Calculated properties

compound, symmetry, system, functional, remark, result
monoclinic Zr₃Ba₂O₈, "C2/m, no. 12", "neutral Li interstitial, simulation box of 26 atoms", MS-B86bl, "doubtful: the moment doesn't fit the electron count, so bands are partly filled on this k-mesh", net spin magnetic moment per cell 0.559 Bohr magnetons; largest on-site spin moment 0.124 Bohr magnetons
HfV2MoO10, Pmn21, "Sn substituting for V (site 2 of 2), 1 in 4", PBEsol+SOC, -, net spin magnetic moment per cell 1.003 Bohr magnetons; largest on-site spin moment 0.449 Bohr magnetons; maximum absolute local orbital moment 0.002 Bohr magnetons
hexagonal Sr₇H₁₂Br₂, "P6̄, no. 174", "neutral vacant Br site (15-fold site), simulation box of 63 atoms", HLE17, -, net spin magnetic moment per cell 1 Bohr magnetons; largest on-site spin moment 0.022 Bohr magnetons
trigonal Zn₂Mg₂S₃Te, "P3m1, no. 156", "neutral native Zn interstitial, simulation box of 32 atoms", DFT (r2SCAN), doubtful, net spin magnetic moment per cell 0.115 Bohr magnetons; largest on-site spin moment 0.028 Bohr magnetons
stannite copper zinc germanium sulfide, "I4̄2m, no. 121", "Mo dopant on a Zn site, 1/5 substitution", PBEsol+SOC, "doubtful: the moment doesn't fit the electron count, so bands are partly filled on this k-mesh", net spin magnetic moment per cell 1.857 Bohr magnetons; largest on-site spin moment 0.931 Bohr magnetons; maximum absolute local orbital moment 0.069 Bohr magnetons
Al7P2As5, Imm2, "neutral As vacancy (site 3 of 3), 28-atom cell", DFT-LDA, "doubtful: the moment doesn't fit the electron count, so bands are partly filled on this k-mesh", net spin magnetic moment per cell 0.513 Bohr magnetons; largest on-site spin moment 0.134 Bohr magnetons
monoclinic PbCa₂SrTe₄, "P2/m, no. 10", "Bi dopant on a Te site (next to 3 Ca, 1 Pb and 2 Sr), 1/16 substitution", DD-PBE0, -, net spin magnetic moment per cell 0.999 Bohr magnetons
monoclinic H₆AlO₄I, "C2/c, no. 15", "S dopant on an I site, 1/4 substitution", SOGGA, -, net spin magnetic moment per cell 1 Bohr magnetons; largest on-site spin moment 0.508 Bohr magnetons